Calculated properties

formula & system & theory & remark & segregation energy at the most stable site, relative to a substitutional site in bulk Rh (negative = favorable segregation) [eV] \\
\hline
fcc Rh symmetric tilt Σ5 (310)/[001] GB with S solute & A = 0.91 nm² per solute & PBEsol & the same calculation in r2SCAN missed its lab check & -1.90 \\